Simulation summary

| Formula | Symmetry | Theory | Result |
|---|---|---|---|
| Au2MnGeS4 | I-4 | PET-OMat-S (machine-learned potential) | atomic volume 22.0 Å^3/atom |
| CuCaB | P-6m2, No. 187 | PET-OMat-S (machine-learned potential) | minimum optical phonon frequency ω_min at the Γ point (imaginary modes negative) 159.3 1/cm |